Computed values

| crystal | case | functional | remark | result |
|---|---|---|---|---|
| H diffusion along the Σ17 (410)[001] symmetric tilt grain boundary in fcc Cu | - | DFT-PBEsol | the same calculation in r2SCAN missed its lab check | interstitial H Em ∥ [001] 0.20 eV; interstitial H Em ∥ [1-40] 0.57 eV |
| diffusion of H along the (10-11)[1-210] symmetric tilt GB in hcp Ti | - | DFT-PBEsol | the same calculation in r2SCAN missed its lab check | interstitial H Em ∥ [1-210] 0.42 eV; interstitial H Em ∥ [10-1-2] 0.55 eV |
| H diffusion along the coincidence interface of Rh(111) with N-terminated wurtzite AlN(000-1) | matched at 4:3 surface cells, rotated by 30°, AlN strained by -0.1% and -0.1% | RPBE | the same calculation in r2SCAN missed its lab check; an idealized interface | interstitial H Em ∥ [-101] 0.37 eV; interstitial H Em ∥ [1-21] 0.37 eV |